Simulation summary

r2SCAN+rVV10 predicts that BBrN2Sr2 (#166) has a formation energy of -1.6 eV/atom.